DFT results

| crystal | symmetry | system | measured | method | remark | result |
|---|---|---|---|---|---|---|
| cesium lanthanum telluride (CsLaTe2) | R3m | - | - | DFT-PBEsol | - | direction-averaged n(0) 2.511 |
| ZrSi5N8 | R-3m | - | - | DFT-PBEsol | - | direction-averaged n(0) 2.558 |
| KCu3S2 | P-3m1 | - | - | DFT-PBEsol | - | direction-averaged n(0) 2.442 |
| orthorhombic perovskite barium titanate | - | under +4.5% shear between [010] and [001] | unstrained BaTiO3 (orthorhombic, Amm2): refractive index = 2.395 (at 589 nm, least principal value) | LDA+U | - | direction-averaged n(0) 2.353 |
| Be2Al2Si2P5N | P1 | - | - | r2SCAN+D3(BJ) | - | direction-averaged n(0) 2.922 |
| Al3PAs2 | P63mc | - | - | DFT-PBEsol | - | direction-averaged n(0) 3.020 |
| Sc3InO6 | P-3m1 | - | - | DFT-PBEsol | - | direction-averaged n(0) 2.163; optical anisotropy Δn (ne − no) -0.034 |
| Sn6SiO8 | F-43m | under +3.38% shear between [110] and [001] | - | DFT-PBEsol | doubtful: the cells may differ in a second way, such as a distortion that only some of them made, so their differences needn't come from the stated change | direction-averaged n(0) 2.393 |
| strontium silver fluoride (SrAg6F8) | R-3 | -1.5% uniaxial deformation along [1-100] | - | DFT (r2SCAN) | doubtful | direction-averaged n(0) 1.843 |
| Cs2RbWO3F3 | R3 | - | - | DFT-PBEsol | - | direction-averaged n(0) 1.652; optical anisotropy Δn (ne − no) -0.061 |